AcRuSi₃ [I4mm], (110) surface / r2SCAN meta-GGA / work function φ: 4.0 eV
Heusler Co₂ZrSn, (110) surface / DFT (PBE) / work function φ: 4.0 eV